Crystal, Case, Theory, Remark, Result
a Si vacancy with added 3 H near the interface of SiO2 on the polar faces of 4H-SiC, "0.7 Å into the 4H-SiC from interface 1, the Si face, (0001), of 4H-SiC against SiO2", HSE06, one site in one model; includes a wider rearrangement of the stack; its rebonding leaves an atom further out short of a bond; a broken-symmetry spin state; not checked against measurements, "−ΔE for the capture of 3 free H atoms, with q = -1 before and after capture 12.31 eV"
Ga vacancy plus 3 H near the interface of Al2SiO5 on GaN(0001), "Ga-face GaN(0001)/Al2SiO5, interface no. 1, 3.5 Å on the GaN side", HSE06, one site in one model; not checked against measurements, "−ΔE for the capture of 3 free H atoms, with q = 0 before and after capture 14.32 eV; binding energy of 3 H atoms with respect to free atoms, positive for bound, Fermi level at the GaN conduction-band edge 10.50 eV"